When the (110) MnP-type nickel monogermanide surface (5.8 Å thick) is calculated with DFT (PBEsol), the ⟨dNN⟩ is 2.260 Å, the film thickness (nucleus to nucleus) is 5.197 Å and the minimum interatomic distance is 2.219 Å.

We ran DFT (PBEsol) on the (100) Al5Zn2Ba surface (space group Immm) (6.3 Å thick) and found that its surface energy σ is 0.81 J m-2.

We ran hybrid DFT (HSE06) on Mg substituting for Ga in Al5GaAs2Sb4 (space group P3m1) (1 out of 4) (remark: doubtful: a missing or small moment may come from starting with too little spin, or none) and found that its total spin moment ms of the cell is 0.000 Bohr magnetons and its largest local spin magnetic moment μ_spin is 0.000 Bohr magnetons.

When the (100) surface of V3Ru5 (space group Pbam) (13.0 Å film) is calculated with DFT (PBEsol), the vacuum work function is 4.27 eV.

We ran PBEsol+DMFT on the (10-10) NbTa2P3 surface (space group R32) (4.9 Å thick) and found that its largest paramagnetic-state d-shell local moment at long times is 0.170 Bohr magnetons, its largest instantaneous d-shell magnetic moment is 1.719 Bohr magnetons and its quasiparticle mass renormalisation is 1.044.

We ran DFT (r2SCAN) on AlAu2Ti5 (space group I4/mmm) and found that its volume per atom is 16.7 Å^3/atom.

We ran SevenNet-l3i5 (machine-learned potential) on TiCu5 (space group F-43m) and found that its bulk modulus is 162 GPa.

We ran DFT (PBEsol) on BiLaO2Se (space group P21/m) (remark: without LO-TO splitting) and found that its maximum zone-center phonon frequency (no LO-TO splitting) is 437 cm⁻¹.

Experiment gives Rb2Te (phase not stated) a band gap of 3.3 eV. When alpha-Rb2Te (space group Pnma) is calculated with DFT (r2SCAN), the calculated Eg is 2.25 eV.

We ran hybrid DFT (HSE06) on the (101) In4ZnPd surface (space group P4/mmm) (11.1 Å thick) and found that its density of states within about 0.2 eV of the Fermi energy is 0.371 states/eV per atom.

When a neutral H interstitial defect in Sr3Si5 (space group P31m) (24 atoms per supercell, pure elements as reference) is calculated with optB88-vdW (remark: doubtful: it includes the strain energy of another functional's geometry), the formation energy is -0.04 eV.

When ordered Sn0.25Ge0.3125Si0.4375 (space group Cm) is calculated with DFT (r2SCAN), the unit cell dimension a is 27.82 Å, the lattice parameter b is 4.080 Å and the c lattice constant is 7.091 Å.

When S substituting for Se in RbAg3Se2 (space group P-3m1) (1 in 12) is calculated with DFT (PBEsol), the substitutional energy is -0.09 eV.

We ran hybrid DFT (HSE06) on the (110) surface of Rh3Ni (space group Pmmm) (6.5 Å film) and found that its magnetic moment per atom is 1.16 μB per atom.

When the (11-20) Al2BPAs2 surface (space group P3m1) (9.4 Å thick) is calculated with HISS+SOC, the conduction band minimum below the vacuum level is 4.29 eV.

When TiO2 (phase not stated) is measured, the band gap is 3.0 eV (298 K). When ramsdellite-type titanium(IV) oxide is calculated with DD-RSH-CAM, the calculated largest energy gap near the Fermi level is 5.217 eV and the calculated energy gap between occupied and unoccupied states is 5.217 eV.